When In2AlNSb2 [C2/m] is calculated with DFT (PBE), the average N-site bond length (2 nearest neighbors) is 1.579 Å.